Calculated properties

r2SCAN gives NiGe (P6/mmm) a bulk modulus of 152 GPa. r2SCAN gives Ti3NiAl2C (Fd-3m) a bulk modulus of 169 GPa.